Computed values

Compound & Space group & Theory & States at the Fermi level [per eV per atom] \\
\hline
GaIrMn₂ & No. 123 & r2SCAN & 0.50 \\
Pt₄TiLi₃ & No. 139 & r2SCAN & 0.22 \\